Ru(0001) (clean surface), imidazole adsorbed, 1.01 nm² cell | r2SCAN+rVV10 | closest approach of the molecule's C to any surface Ru atom: 2.16 Å | closest approach of the molecule's N to any surface Ru atom: 2.14 Å | maximum relative elongation of the molecule's N–C bonds on adsorption: 6 % | Q$_{Bader}$(adsorbate): -0.42 e